First-principles data

With r2SCAN meta-GGA, we obtain for Cs4Rb6K4Si4Te3F24 (R-3m) a shear modulus μ of 7 GPa and a Young's modulus of 17 GPa.